Calculated properties

TiVSi4 [Amm2], (010) surface, 3.4 Å film by WC => work function 4.56 eV
(010) HfPtSi surface [No. 62], 3.9 Å thick by r²SCAN (remark: doubtful) => work function 4.36 eV
(100) NbP surface [No. 109], 5.0 Å thick by optB88-vdW => work function 4.80 eV
(100) eta2-AlCu surface [No. 12], 4.0 Å thick by r²SCAN => work function 4.43 eV